Computed values

Within scalar-relativistic r2SCAN, the indium–xenon neutral-atom pair in isolation (spin treatment: unrestricted, state: lowest found) is found to have a ⟨S²⟩ at 2.4 Å of 0.76, a ⟨S²⟩ at 2.6 Å of 0.76, a ⟨S²⟩ at 2.8 Å of 0.76, a ⟨S²⟩ at 3 Å of 0.76, a ⟨S²⟩ at 3.25 Å of 0.76 and a ⟨S²⟩ at 3.5 Å of 0.76.

HfO2:Y (Pca2₁, 12.5% cation-site substitution, 3.12% of O sites vacant for charge balance) ((111) thin film under 0% epitaxial strain, equal biaxial, one Hf28Y4O62 SQS supercell, single-domain, Cartesian 1 along the longest lattice vector of the polar cell, 3 along +P with fluorite as the zero of polarization) was studied in r2SCAN+rVV10 (remark: not checked against measurements), where its piezoelectric modulus d33,f of a laterally clamped film along the surface normal equals -0.38 pm/V.

t-phase Hf0.75Zr0.25O2 (P42/nmc) with 3.12% Ba (cation-site basis) and 1.56% compensating O vacancies (O-site basis) (stress-free, Hf23Zr8BaO63 SQS supercell, one configuration) was studied in r²SCAN (remark: not checked against measurements; the tetragonal cell is distorted, and is tetragonal only on average), where its average high-frequency dielectric constant ε∞ equals 4.81.

Within scalar-relativistic MP2, the xenon–lead neutral-atom pair in isolation (ΔE = E_pair − ΣE_atom, lowest electronic state identified) (remark: not checked against measurements) is found to have an energy relative to the separated atoms at R = 0.45 Å of 6580.1 eV, an energy relative to the separated atoms at R = 0.5 Å of 4798.4 eV, an energy relative to the separated atoms at R = 0.6 Å of 2701.1 eV, an energy relative to the separated atoms at R = 0.7 Å of 1582.8 eV, an energy relative to the separated atoms at R = 0.8 Å of 977.1 eV and an energy relative to the separated atoms at R = 0.9 Å of 619.4 eV.

the gas-phase dissociation AsMe2(NHMe) → AsMe(NHMe) + CH3 was studied in B2GP-PLYP-D3(BJ)//ωB97X-D3(BJ) (remark: not checked against measurements), where its BDE at 0 K equals 2.52 eV.

a freestanding (101)-oriented Hf0.5Zr0.5O2 thin film 8 cation layers thick, cut from the ferroelectric orthorhombic Pca2_1 phase (pristine surfaces, applied biaxial strain +3%, c-axis polarization, Hf and Zr occupying alternate cation planes) was studied in r2SCAN+rVV10 (remark: not checked against measurements; it may have no barrier to the lower form; only metastable), where its ECN of cation layer 7 from the P+ surface equals 5.6 and its ECN of cation layer 8 from the P+ surface equals 4.7.

Within r2SCAN+rVV10//rev-vdW-DF2, the reaction Ti(N(CH3)2)(NH2)(Cp)* + H* → Ti(NH2)(Cp)* + HN(CH3)2* on N/Ti-terminated TiN(100) (remark: this method puts whole depositions too far uphill) is found to have an energy change of the surface reaction, each species adsorbed on its own of 0.50 eV.

Within PBEsol ΔSCF on r2SCAN+rVV10 geometries, an N atom (bonded to 2 C and Sn, and to Zn of the surface) of intact adsorbed Sn(NMe2)4 on clean a-InGaZnO4 slab (θ = 0.86 nm⁻²) (remark: its lab check passed, but had no case like this; one small patch, and a learned potential made the glass) is found to have a N 1s binding energy (referenced to the vacuum level of the adsorbate-free surface, calibrated to one measured line) of 404.72 eV.

Within HSE06, the As(Si)–Ge(Si) center in quartz (SiO2) [No. 154] (charge 0, spin 1/2, about C1 symmetry, nucleus: O with 2 Si at 1.60 Å, 4.22 Å from the atom with the most spin) (remark: this charge is never the stable one) is found to have a principal component of A(¹⁷O) with the smallest absolute value of -4.38 MHz, a ¹⁷O HFC principal value Aii (second largest in magnitude) of -4.52 MHz, an oxygen-17 hyperfine interaction tensor eigenvalue farthest from zero of -10.5 MHz and a core contribution to the ¹⁷O Fermi contact term of 1.44 MHz.

the gas-phase reaction MgCl(OH) → MgCl + OH was studied in ωB97M-V//PBE0-D3(BJ) (remark: not checked against measurements), where its DH_298 (bond dissociation enthalpy) equals 453.9 kJ mol⁻¹, its Gibbs free energy of reaction at 298 K and 1 bar equals 415 kJ mol⁻¹, its Gibbs free energy of reaction at 500 K and 1 bar equals 388 kJ mol⁻¹ and its Gibbs free energy of reaction at 700 K and 1 bar equals 362 kJ mol⁻¹.

Within r2SCAN+rVV10//rev-vdW-DF2, the CH3CH* → CH3C* + H* step on ruthenium/silicon-terminated CsCl-type RuSi(110) (remark: the same calculation in rev-vdW-DF2 missed its lab check) is found to have an activation energy from the adsorbed reactant of 0.20 eV.

Within PBEsol, the band of the bend of OH bonded to two Hf (the 5th highest in wavenumber of 5 such; one mode per cell) on amorphous HfO2 slab bearing 6.7 OH per square nanometer of surface (supercell cross-section 1.2 nm²) (remark: such values missed their lab check in r2SCAN+rVV10; one small patch, and a learned potential made the glass) is found to have a harmonic frequency ω of 650 1/cm.